Simulation summary

Formula & System & Method & Wiberg bond order between the central B and the leaving N & Intrinsic atomic orbital partial charge on the central boron atom [e] & Leaving-nitrogen IAO charge [e] & WBI(B–F, new bond) \\
\hline
second intermediate in the aqueous cleavage of the B-N bond of B(NH2)2-NHB(NH2)2 (a cluster model of boron nitride) by HF with H3O⁺ & 3 further explicit waters, etchant at 1 mol/L, its parts already together, associative path; at this point: adduct & ωB97M-V/SMD//B3LYP-D4 & 0.89 & 0.88 & -0.87 & 0.74 \\